Calculated properties

crystal  theory  remark  Hirshfeld partial charge on Pt in the reaction product [e]
oxidative addition Pt(CH2CHCH2)2(g) + H2O(g) → PtH(CH2CHCH2)2(OH)(g)  ωB97X-D3(BJ)  the path may end in a higher isomer of the product  0.48
oxidative addition PtCl2(CO)(g) + HBr(g) → PtHBrCl2(CO)(g)  ωB97X-D3(BJ)  -  0.47